Computed values

* TeMoO6 (P21/m): rev-vdW-DF2 mean Te-site bond distance (CN = 5) 1.952 angstrom